Computed values

freestanding ZrO₂ membrane with (1̄11) faces and 6 cation layers, derived from the monoclinic P21/c polymorph, with 2 H2O taken up on each face, doped with 1 Sr for Zr and 1 O vacancy per 44 Å² cell, dopants in the outermost cation layer; one-shot HSE06 on r²SCAN+rVV10 orbitals and geometries (remark: the same calculation in r2SCAN+rVV10 missed its lab check; includes a lasting rearrangement of the host); segregation energy from the film's middle (negative if favorable): -2.032 eV per Sr